DFT results

We ran r2SCAN+rVV10 with HSE06 band edges on P-3m1 MgI2(0001) on P42/nmc HfO2(101) and found that its valence offset (film less substrate) is 1.56 eV and its conduction offset (film less substrate) is -0.603 eV.

When P-3m1 La2O3(0001) on P42/mnm TiO2(110), fit 2 is calculated with r2SCAN+rVV10 with HSE06 band edges, the valence offset (film less substrate) is 0.440 eV and the conduction offset (film less substrate) is 2.34 eV.

We ran r2SCAN+rVV10 with HSE06 band edges on the CdTe(100) (F-43m)/Ag2SiS3(001) (P21/c) interface and found that its valence offset (film less substrate) is 0.961 eV and its conduction offset (film less substrate) is -0.255 eV.

When the AgInTe2(001) (I-42d)/PbTe(100) (Fm-3m) interface is calculated with r2SCAN+rVV10 with HSE06 band edges, the valence offset (film less substrate) is -0.900 eV and the conduction offset (film less substrate) is -0.488 eV.

When P-3m1 Mg3Sb2(10-11) on Fm-3m Mg2Sn(111) is calculated with r2SCAN+rVV10 with HSE06 band edges, the valence offset (film less substrate) is -0.277 eV and the conduction offset (film less substrate) is 0.199 eV.

When I41/amd ZrSiO4(100) on I41/amd ScVO4(100) is calculated with r2SCAN+rVV10 with HSE06 band edges, the valence offset (film less substrate) is -0.222 eV and the conduction offset (film less substrate) is 2.13 eV.

We ran r2SCAN+rVV10 with HSE06 band edges on the ScN(100) (Fm-3m)/MgSiN2(100) (Pna21) interface, lattice match 2 and found that its valence offset (film less substrate) is 1.01 eV and its conduction offset (film less substrate) is -3.65 eV.

When P63mc CdS(0001)A on P-3m1 MgI2(0001) is calculated with r2SCAN+rVV10 with HSE06 band edges, the valence offset (film less substrate) is 1.11 eV and the conduction offset (film less substrate) is -0.835 eV.